Computed values

At the PBE level, La3Ta2N3O4 (I-4m2, no. 119) (remark: doubtful: it includes the strain energy of another functional's geometry) shows an enthalpy of formation of -2.42 eV per atom.
At the PBE+U level, Dy2GdTl5 (Cmcm) shows an enthalpy of formation of -0.29 eV per atom.
At the PBE level, In4AlBN6 (P3m1) (remark: doubtful: it includes the strain energy of another functional's geometry) shows an enthalpy of formation of 0.01 eV per atom.
At the PET-OMat-S (machine-learned potential) level, AlGaNAs (Cm) shows an enthalpy of formation of -0.31 eV per atom.
At the PBEsol level, Fe3Sn (P63/mmc, no. 194) shows an enthalpy of formation of 0.01 eV per atom.
According to LDA, Hg5ZnS5Se (P2) has an enthalpy of formation of -0.36 eV per atom.
According to PET-OMAD-S (machine-learned potential), ScAlN2 (R-3m, no. 166) has an enthalpy of formation of -1.67 eV per atom.
At the MACE-MPA-0 (machine-learned potential) level, CaMg5SnGeO2 (Amm2, no. 38) shows an enthalpy of formation of -1.20 eV per atom.